According to HSE06 on r2SCAN geometries, a Ga atom (bonded to 4 O; 3.62 Å from the defect) at interstitial H (charge -1; as H on metal; nearest metals In at 1.9 Å, In at 1.9 Å, Ga at 2.8 Å, Ga at 2.8 Å and Zn at 3.2 Å) in amorphous InGaZnO<sub>4</sub> (remark: such values missed their lab check; a learned potential made the glass; usually not the lowest form at this charge; includes a lasting rearrangement of the glass) has a quadrupole coupling C_Q of ⁷¹Ga of -15.0 MHz.
According to r2SCAN, a Ga atom (bonded to 5 O at 1.79 to 2.02 Å) in amorphous indium gallium zinc oxide with an atomic ratio of In:Ga:Zn = 4:2:3 (undefected host, quenched structure no. 4) (remark: such values missed their lab check; a learned potential made the glass) has a quadrupole coupling C_Q of ⁷¹Ga of -19.6 MHz and a field-gradient asymmetry η of 0.64.
At the r2SCAN level, a Ga atom (bonded to 4 O; to 5 O without the defect; 3.69 Å from the defect) at interstitial H (charge -1; as a hydroxyl; nearest metals Ga at 2.3 Å, In at 2.5 Å, In at 2.7 Å, In at 2.9 Å and Zn at 3.2 Å) in amorphous indium gallium zinc oxide with an atomic ratio of In:Ga:Zn = 2:2:1 (remark: such values missed their lab check; a learned potential made the glass; metals trap two of the electrons, and in HSE06 such forms are almost never as stable as charge +1) shows a quadrupole coupling C_Q of ⁷¹Ga of -17.4 MHz and a field-gradient asymmetry η of 0.53.
According to r2SCAN, a Ga atom (bonded to 4 O; 3.38 Å from the defect) at an O vacancy (charge +2; the missing O was bonded to 1 Ga and 2 Zn; nearest metals Zn at 2.4 Å, Zn at 2.6 Å, Ga at 2.8 Å, Ga at 3.4 Å and Ga at 3.4 Å) in amorphous In-Ga-Zn oxide (In:Ga:Zn = 1:3:2) (remark: such values missed their lab check; a learned potential made the glass) has a quadrupole coupling C_Q of ⁷¹Ga of 9.8 MHz and a field-gradient asymmetry η of 0.26.